First-principles data

1. KCr₃S₅ (space group #12): r²SCAN average electron effective mass 2.70 mₑ
2. Na₃Ho₃HfS₈ (space group #166): r²SCAN (remark: 4f levels left out) theoretical band gap 2.32 eV
3. ScCo₃Al₂ (space group #164): r²SCAN worst-axis resistivity scaling figure of merit ρ0 × λ 25.5 ×10⁻¹⁶ Ω m²
4. Tl₂ZnCl₂F₂ (space group #12): r2SCAN+SOC spin splitting of the valence band 0.00 meV, coefficient α of the SOC-induced valence-band spin splitting 0.00 eV Å, spin-splitting energy ΔE (CB) 0.00 meV, spin-splitting coefficient αCB 0.00 eV Å